r²SCAN run on double perovskite Ba2YRuO6 finished: minimum ruthenium–oxygen bond distance d_min = 1.96 Å, minimum yttrium–oxygen bond distance d_min = 2.22 Å, minimum barium–oxygen bond distance d_min = 2.96 Å